cubic BN (F-43m, No. 216), APB on (110), rigidly shifted along the boundary plane from the ideal structure, periodicity 30 Å by HSE06 on r²SCAN geometries (remark: not checked against measurements) => calculated band gap narrowing 1.282 eV, valence band edge relative to the perfect crystal's 1.229 eV, conduction band edge relative to the perfect crystal's -0.053 eV, calculated band gap without the fault 5.789 eV
(Y, P) co-doped anatase TiO₂ (1 Y_Ti + 1 P_Ti in 8 f.u.), lowest-energy configuration found, relaxed to zero stress, space group Cm by DD-PBE0 on r²SCAN+rVV10 geometries (remark: not checked against measurements; the anatase cell is partly reconstructed) => calculated band gap 3.8 eV